DFT results

1. RhSbO4 [Cmmm]: DFT (LDA) calculated Eg 0.0 eV